Simulation summary

r2SCAN meta-GGA predicts that EuNi2P2 (space group I4/mmm) has a largest site-resolved magnetic moment of 6.63 Bohr magnetons, a magnetic polarization J of 0.00 T, an unsigned degree of spin polarisation at EF of 0.0 % and a FM stabilisation energy against the most favourable competing order of -18 meV per magnetic atom.
r2SCAN+rVV10 predicts that Mn2NBr (space group P4/mmm) has a largest site-resolved magnetic moment of 3.57 Bohr magnetons, a magnetic polarization J of 0.00 T and a FM stabilisation energy against the most favourable competing order of -341 meV per magnetic atom.